Simulation summary

According to r²SCAN, Li5NBr2 (Immm) (calculated at 300 K) has a 50% thermal conductivity accumulation frequency of 45 1/cm and a 90% thermal conductivity accumulation frequency of 288 1/cm.
According to r²SCAN, Mg4TiN4 (P-1) (calculated at 600 K) has a 50% thermal conductivity accumulation frequency of 106 1/cm and a 90% thermal conductivity accumulation frequency of 271 1/cm.
According to r²SCAN, Ba3Sc2H2O5 (I4/mmm) (calculated at 300 K) has a 50% thermal conductivity accumulation frequency of 46 1/cm and a 90% thermal conductivity accumulation frequency of 281 1/cm.
According to r2SCAN+U+rVV10, MgNi3F8 (R-3m) (calculated at 600 K) has a 50% thermal conductivity accumulation frequency of 91 1/cm and a 90% thermal conductivity accumulation frequency of 209 1/cm.
According to r2SCAN+rVV10, Ba5CaTe6 (C2/m) (calculated at 600 K) has a 50% thermal conductivity accumulation frequency of 36 1/cm and a 90% thermal conductivity accumulation frequency of 71 1/cm.
At the r²SCAN level, SrCaF4 (P4/mmm) (calculated at 600 K) shows a 50% thermal conductivity accumulation frequency of 80 1/cm and a 90% thermal conductivity accumulation frequency of 247 1/cm.
According to r2SCAN+U, Ca2TaWO6 (P21/c) (calculated at 600 K) has a 50% thermal conductivity accumulation frequency of 68 1/cm and a 90% thermal conductivity accumulation frequency of 250 1/cm.
At the r²SCAN level, hexagonal lithium cadmium borate (calculated at 600 K) shows a 50% thermal conductivity accumulation frequency of 58 1/cm and a 90% thermal conductivity accumulation frequency of 240 1/cm.